Mo5Nb in P-3m1 by TM -> cell volume per atom 15.9 Å³/atom
2H-Te2W, P = 2 GPa by r2SCAN+rVV10 -> cell volume per atom 24.7 Å³/atom